1. KMgH3 (potassium magnesium hydride) in #221, Ba at the K position (BaK), 1 of 8 replaced: mBJ (remark: doubtful) net spin magnetisation per cell 0.479 μB, maximum local spin moment 0.017 μB
2. face-centered cubic silver: DFT-LDA DOS near EF (about ±0.4 eV) 0.293 states/eV per atom